Calculated properties

AlSb (F-43m), Al recoil, bonded to 4 Sb, 144-atom cell at 0 K, kicked about 3° off [100], 53° from pointing at a bonded neighbour, on a line that passes 2.0 Å from the Sb atom 4.7 Å ahead, one trajectory after a recoil of 14.3 eV
functional: r2SCAN molecular dynamics
distance of the struck atom from its site (at 406.83 fs): 4.97 Å
distance of the struck atom from its site (at 608.71 fs): 6.24 Å
distance of the struck atom from its site (at 912.68 fs): 5.50 Å

GaP (F-43m), P recoil, bonded to 4 Ga, 144-atom cell at 0 K, kicked about 3° off [111], 68° from pointing at a bonded neighbour, on a line that passes 2.0 Å from the Ga atom 4.0 Å ahead, one trajectory after a recoil of 11.9 eV
functional: r2SCAN molecular dynamics
distance of the struck atom from its site (at 38.09 fs): 2.54 Å
distance of the struck atom from its site (at 57.17 fs): 3.07 Å
distance of the struck atom from its site (at 87.17 fs): 3.71 Å
distance of the struck atom from its site (at 128.91 fs): 4.12 Å
distance of the struck atom from its site (at 196.74 fs): 4.27 Å
distance of the struck atom from its site (at 290.66 fs): 4.98 Å

InGaZnO4, O recoil, layered, Ga/Zn-ordered structure, axes b < a < c, bonded to 2 Ga and 2 Zn, 182-atom cell at 0 K, kicked about 3° off the line of one of its bonds, away from that neighbour, 62° from pointing at a bonded neighbour, 102° from the c axis, on a line that passes 1.0 Å from the O atom 4.2 Å ahead, one trajectory after a recoil of 15.7 eV
functional: r2SCAN molecular dynamics
remark: may be off, as a trajectory didn't conserve energy well
distance of the struck atom from its site (at 27.48 fs): 2.86 Å
distance of the struck atom from its site (at 42.66 fs): 3.39 Å
distance of the struck atom from its site (at 63.37 fs): 3.79 Å
distance of the struck atom from its site (at 94.01 fs): 4.15 Å
distance of the struck atom from its site (at 142 fs): 3.83 Å
distance of the struck atom from its site (at 208.6 fs): 3.66 Å

BN, N recoil, hexagonal BN structure, bonded to 3 B, 192-atom cell at 0 K, at r2SCAN+rVV10's lattice, kicked about 3° off [11-20], 33° from pointing at a bonded neighbour, on a line that passes 0.1 Å from the N atom 2.5 Å ahead, one trajectory after a recoil of 32.6 eV
functional: r2SCAN molecular dynamics
distance of the struck atom from its site (at 26.96 fs): 2.24 Å
distance of the struck atom from its site (at 39.43 fs): 2.66 Å
distance of the struck atom from its site (at 58.53 fs): 2.75 Å
distance of the struck atom from its site (at 87.07 fs): 2.52 Å
distance of the struck atom from its site (at 130.94 fs): 2.75 Å
distance of the struck atom from its site (at 195.63 fs): 2.82 Å

WSe2, Se recoil, 2H polytype, bonded to 3 W, 150-atom cell at 0 K, at r2SCAN+rVV10's lattice, kicked about 3° off the line of one of its bonds, away from that neighbour, 98° from pointing at a bonded neighbour, 133° from the c axis, on a line that passes 2.3 Å from the Se atom 3.0 Å ahead, one trajectory after a recoil of 10.9 eV
functional: r2SCAN molecular dynamics
distance of the struck atom from its site (at 7.4 fs): 0.38 Å
distance of the struck atom from its site (at 9.65 fs): 0.49 Å
distance of the struck atom from its site (at 14.29 fs): 0.71 Å
distance of the struck atom from its site (at 19.17 fs): 0.93 Å
distance of the struck atom from its site (at 27.08 fs): 1.27 Å
distance of the struck atom from its site (at 42.52 fs): 1.82 Å

Si2N2O, O recoil, sinoite structure, axes c < b < a, bonded to 2 Si, 200-atom cell at 0 K, kicked along [-0.15 1 0.99], 64° from pointing at a bonded neighbour, on a line that passes 0.7 Å from the O atom 3.3 Å ahead, one trajectory after a recoil of 15.7 eV
functional: r2SCAN molecular dynamics
distance of the struck atom from its site (at 2.45 fs): 0.34 Å
distance of the struck atom from its site (at 4.09 fs): 0.55 Å
distance of the struck atom from its site (at 5.74 fs): 0.77 Å
distance of the struck atom from its site (at 8.3 fs): 1.09 Å
distance of the struck atom from its site (at 12.88 fs): 1.58 Å
distance of the struck atom from its site (at 18.48 fs): 2.02 Å

GaN (P63mc), recoiling Ga atom, wurtzite structure, bonded to 4 N, 192-atom cell at 0 K, kicked along [0.78 0.11 -0.89 -1], 52° from pointing at a bonded neighbour, on a line that passes 1.1 Å from the Ga atom 4.4 Å ahead, one trajectory after a recoil of 29.7 eV
functional: r2SCAN molecular dynamics
distance of the struck atom from its site (at 6.21 fs): 0.55 Å
distance of the struck atom from its site (at 8.72 fs): 0.77 Å
distance of the struck atom from its site (at 11.29 fs): 0.98 Å
distance of the struck atom from its site (at 18.11 fs): 1.51 Å
distance of the struck atom from its site (at 25.56 fs): 2.03 Å
distance of the struck atom from its site (at 39.34 fs): 2.85 Å

HfO2, O recoil, monoclinic baddeleyite structure, axes a < b < c, β = 99°, bonded to 3 Hf, 192-atom cell at 0 K, kicked about 3° off [001], 69° from pointing at a bonded neighbour, on a line that passes 1.0 Å from the O atom 2.6 Å ahead, one trajectory after a recoil of 24.8 eV
functional: r2SCAN molecular dynamics
remark: may be off, as a trajectory didn't conserve energy well
distance of the struck atom from its site (at 311.49 fs): 4.15 Å
distance of the struck atom from its site (at 468.99 fs): 4.79 Å
distance of the struck atom from its site (at 701.48 fs): 4.58 Å

GaSb (F-43m), Ga recoil, bonded to 4 Sb, 144-atom cell at 0 K, kicked along [1 1 0.17], 28° from pointing at a bonded neighbour, on a line that passes 0.5 Å from the Ga atom 4.3 Å ahead, one trajectory after a recoil of 11.9 eV
functional: r2SCAN molecular dynamics
distance of the struck atom from its site (at 6.95 fs): 0.40 Å
distance of the struck atom from its site (at 8.97 fs): 0.51 Å
distance of the struck atom from its site (at 13.2 fs): 0.73 Å
distance of the struck atom from its site (at 17.86 fs): 0.94 Å
distance of the struck atom from its site (at 26.37 fs): 1.24 Å
distance of the struck atom from its site (at 38.72 fs): 1.58 Å